{"compound": "PdNb", "system": "(101) slab, slab thickness ca. 9 Å, Miller indices {111} referred to the underlying cubic lattice", "method": "HSEsol", "workfunction [eV]": 4.7}
{"compound": "In2Y3La", "system": "(110) slab, approximately 9 Å in thickness, {10-10}-oriented in the parent hexagonal frame, aluminum in place of the outermost indium", "method": "PBEsol", "workfunction [eV]": 3.5}
{"compound": "NbRhCuIn", "space_group": "F-43m", "system": "(110) surface, 4.4 Å film", "method": "BLYP", "workfunction [eV]": 3.8}
{"compound": "BiZnCu", "system": "tin atom occupying a bismuth lattice site (SnBi) in a sheet, site fraction 1/8", "method": "HSE06", "remark": "doubtful", "workfunction [eV]": 4.1}
{"compound": "SnSc3O", "space_group": "P4/mbm", "system": "(101)-oriented surface, 12.7 Å thick layer", "method": "r2SCAN", "workfunction [eV]": 3.0}
{"compound": "Hf2CSe", "space_group": "R3m", "system": "(11-20) surface, 10.1 Å film", "method": "vdW-DF3-opt2", "workfunction [eV]": 4.1}
{"compound": "YBa2S3", "space_group": "P-3m1", "system": "(10-10)-oriented surface, 14.4 Å thick layer", "method": "HSE06", "workfunction [eV]": 2.5}
{"compound": "Nb8W", "space_group": "I4/mmm", "system": "(110) surface, 6.9 Å film", "method": "PBEsol", "workfunction [eV]": 4.7}
{"compound": "Ti2WMoC4", "space_group": "C2/m", "system": "(010) surface, 4.6 Å film", "method": "r2SCAN", "workfunction [eV]": 4.2}
{"compound": "RhIrMg4Ge2", "space_group": "P-6m2", "system": "(11-20)-oriented surface, 4.3 Å thick layer", "method": "r2SCAN", "workfunction [eV]": 3.8}
{"compound": "Rh4Co5", "space_group": "I4/mmm", "system": "(110) surface, 10.8 Å film", "method": "PBEsol", "workfunction [eV]": 5.0}
{"compound": "LaCu2P2", "space_group": "P4/nmm", "system": "(100) surface, 8.4 Å film", "method": "PBEsol", "workfunction [eV]": 3.9}